Q: What does DFT (LDA) give for HgZn2PSb (space group P4mm)?
A: The formation energy is 0.15 eV per atom.

Task: estimate the PET-OMAD-S (machine-learned potential) result for orthorhombic GeSe (space group #72) (remark: doubtful: it includes the strain energy of another functional's geometry).
Answer: formation energy -0.14 eV per atom
As measured, GeSe (Pnma) has a formation enthalpy of -50.3 kJ/mol (298.15 K, fluorine combustion calorimetry).

Task: estimate the PET-MAD-S 1.6 (machine-learned potential) result for trigonal Mg2PI (space group #156).
Answer: formation energy -0.98 eV per atom

Task: estimate the rev-vdW-DF2 result for Ge3Br2I4 (space group P-3m1).
Answer: formation energy -0.70 eV per atom

Q: What does DFT (r2SCAN) give for Al2PAs (space group R3m) (remark: doubtful: it includes the strain energy of another functional's geometry)?
A: The formation energy is -0.69 eV per atom.

Q: What does LAK give for orthorhombic TaVCSn (space group #25) (remark: doubtful: it includes the strain energy of another functional's geometry)?
A: The formation energy is 0.78 eV per atom.

Q: What does PBE+U give for EuCu5Ni4Sn4 (space group I4/mcm)?
A: The formation energy is -0.15 eV per atom.

Task: estimate the DFT (LDA) result for monoclinic hafnium platinum telluride (HfPtTe4) (space group #10) (remark: doubtful: it includes the strain energy of another functional's geometry).
Answer: formation energy -0.47 eV per atom